{"compound": "zinc-blende aluminum phosphide", "space_group": "F4̄3m, cubic", "system": "Mn_Al defect, μi = μi(pure element) for every species", "method": "r2SCAN with HSE06 band edges", "remark": "not checked against measurements", "formation energy with Fermi level in mid gap [eV]": 1.32, "most stable charge with Fermi level in mid gap [e]": -1}
{"compound": "cristobalite-like germanium diselenide", "space_group": "I4̄2d, tetragonal", "system": "Nb_Ge defect, μi = μi(pure element) for every species", "method": "r2SCAN+rVV10 with HSE06 band edges", "remark": "not checked against measurements", "formation energy with Fermi level in mid gap [eV]": -0.60, "most stable charge with Fermi level in mid gap [e]": 0.00}
{"compound": "ordered Ga₀.₂₅Al₀.₇₅P", "space_group": "P4̄3m, cubic", "system": "Re_Ga defect, chemically ordered alloy, elemental reservoirs (Δμi = 0 for all species)", "method": "rev-vdW-DF2 with HSE06 band edges", "remark": "not checked against measurements", "formation energy with Fermi level in mid gap [eV]": 3.17, "most stable charge with Fermi level in mid gap [e]": 0.00}
{"compound": "rhombohedral bismuth selenide", "space_group": "R3̄m, rhombohedral", "system": "Asᵢ defect, μi = μi(pure element) for every species", "method": "rev-vdW-DF2 with HSE06 band edges", "remark": "a lower state may be missing; not checked against measurements", "formation energy with Fermi level in mid gap [eV]": 0.93, "most stable charge with Fermi level in mid gap [e]": 3}
{"compound": "ordered AlSb₀.₅As₀.₅", "space_group": "P4̄m2, tetragonal", "system": "Si_Al defect, chemically ordered alloy, elemental reservoirs (Δμi = 0 for all species)", "method": "HSE06 hybrid DFT", "remark": "not checked against measurements", "formation energy with Fermi level in mid gap [eV]": 1.23, "most stable charge with Fermi level in mid gap [e]": 1, "formation energy with Fermi level at valence band top (charge +1) [eV]": 0.56}
{"compound": "orthorhombic germanium selenide", "system": "Liᵢ defect, μi = μi(pure element) for every species", "method": "rev-vdW-DF2 with HSE06 band edges", "remark": "a lower state may be missing; not checked against measurements", "formation energy with Fermi level in mid gap [eV]": -0.67, "most stable charge with Fermi level in mid gap [e]": 1}
{"compound": "ordered Mg₀.₅Zn₀.₅O", "space_group": "Pmc2₁, orthorhombic", "system": "Ru_Zn defect, chemically ordered alloy, elemental reservoirs (Δμi = 0 for all species)", "method": "rev-vdW-DF2 with HSE06 band edges", "remark": "not checked against measurements", "formation energy with Fermi level in mid gap [eV]": 3.53, "most stable charge with Fermi level in mid gap [e]": 2}
{"compound": "ceria (cerium(IV) oxide)", "system": "Bi substitutional on Ce, with the pure elements as reservoirs", "method": "rev-vdW-DF2 with HSE06 band edges", "remark": "not checked against measurements", "formation energy with Fermi level in mid gap [eV]": 7.63, "most stable charge with Fermi level in mid gap [e]": -1}
{"compound": "zinc-blende ZnS", "system": "Si_Zn defect, μi = μi(pure element) for every species", "method": "rev-vdW-DF2 with HSE06 band edges", "remark": "not checked against measurements", "formation energy with Fermi level in mid gap [eV]": 2.00, "most stable charge with Fermi level in mid gap [e]": 2}
{"compound": "wurtzite CdSe", "space_group": "P63mc", "system": "Pt on Cd's site, in the growth that favours it most, with chemical potentials relative to the elements of -0.2 eV for Pt and -0.89 eV for Cd", "method": "r2SCAN+rVV10 with HSE06 band edges", "remark": "not checked against measurements", "formation energy with Fermi level in mid gap [eV]": 2.23}
{"compound": "ordered GeSe₀.₂₅S₀.₇₅", "space_group": "P1̄, triclinic", "system": "O_S defect, ordered alloy, 2i site 3-fold coordinated by Ge, average bond length 2.43 Å, elemental reservoirs", "method": "rev-vdW-DF2 with HSE06 band edges", "remark": "not checked against measurements", "formation energy with Fermi level in mid gap [eV]": -1.26, "most stable charge with Fermi level in mid gap [e]": 0.00}
{"compound": "Zn2SnO4", "space_group": "P4122", "system": "In on Sn's site, with the pure elements as reservoirs", "method": "rev-vdW-DF2 with HSE06 band edges", "remark": "not checked against measurements", "formation energy with Fermi level in mid gap [eV]": 1.83, "most stable charge with Fermi level in mid gap [e]": -1}